DFT results

EAM (force field) run on CoNiCu in P3m1, -2.4% uniaxial strain along [11-20] finished: average volume per atom = 11.2 Å³/atom
PET-MAD-S 1.6 (machine-learned potential) run on hexagonal hafnium molybdenum nitride HfMo2N3 in P-6m2, ε_biax = -1.2% in the (0001) plane finished: average volume per atom = 10.5 Å³/atom